Calculations on a Ta-on-Te substitution in paratellurite (TeO2) with DFT-HSE06 yield a Ta–O nearest-neighbour bond length for charge +1 of 1.78 angstrom, a Ta displacement from the ideal lattice site, charge state +1 of 0.25 angstrom, a Ta–O nearest-neighbour bond length for charge -1 of 1.84 angstrom and a Ta displacement from the ideal lattice site, charge state -1 of 0.12 angstrom.
Calculations on an interstitial Ta atom in cubic Dy2O3 with DFT-r2SCAN yield a Ta–O nearest-neighbour bond length for charge +5 of 1.99 angstrom, a Ta–O nearest-neighbour bond length for charge +4 of 2.04 angstrom, a Ta–O nearest-neighbour bond length for charge +3 of 2.13 angstrom, a Ta–O nearest-neighbour bond length for charge +2 of 2.21 angstrom, a Ta–O nearest-neighbour bond length for charge +1 of 2.25 angstrom and a Ta–O nearest-neighbour bond length for charge 0 of 2.28 angstrom.